Computed values

| crystal | space group | system | functional | remark | surface energy [J m⁻²] |
|---|---|---|---|---|---|
| Sc4InN5 | C2/m, monoclinic | (100) surface, 4.6 Å slab | r2SCAN | - | 3.50 |
| Pb2TeS | P4/mmm, tetragonal | (110) surface, 12.6 Å slab | PBEsol | - | 0.13 |
| Cd2AsCl | R3m, rhombohedral | (11-20) surface, 8.8 Å slab | PBE+D3(BJ) | doubtful: it includes the strain energy of another functional's geometry | 0.25 |
| YVSi2 | Pmc21 | (010) surface, 5.4 Å film | SevenNet-l3i5 (machine-learned potential) | - | 1.33 |